Calculated properties

We ran transition-state theory on optB88-vdW//r2SCAN+rVV10 (no better than guessing on published processes) on the initial uptake of (2,4-dimethylpentadienyl)(ethylcyclopentadienyl)ruthenium after the inhibitor bis(dimethylamino)dimethylsilane (100 Pa; a full layer wherever it stays) on bare TiN(100) versus amorphous SiO2 with 4.1 OH per nm² (precursor at 10 Pa) (remark: r2SCAN+rVV10 missed its lab check on sticking probabilities; first steps on ideal surfaces, not a film's selectivity; one patch of a glass that a learned potential made; the limits are for a further step that takes 1 s or no time; the slab has a lower form; this approach missed its lab check on selectivity; uptake on SiO2 is rough; uptake on TiN(100) may be too low) and found that its lower limit of log10 of the uptake rate on TiN(100) over that on SiO2 (350 °C) is 2.2 and its upper limit of log10 of the uptake rate on TiN(100) over that on SiO2 (350 °C) is 5.6.